DFT results

1. amorphous SiO2 surface with 4.1 OH groups per nm², band of the torsion of OH bonded to Hf (one mode per cell) at the reacting site before the step O-H* + O-Hf(OH)3* → (O)2Hf(OH)2* + H2O (earlier: HfCl4 binds at O-H and loses Cl as HCl, then H2O replaces the grafted group's Cl with OH, releasing HCl (three times)), 1.5 nm² per periodic cell: DFT (PBEsol) (remark: such values missed their lab check in r2SCAN+rVV10; one small patch, and a learned potential made the glass; less sure, as it couples to atoms that were held) ω_harm 518 cm⁻¹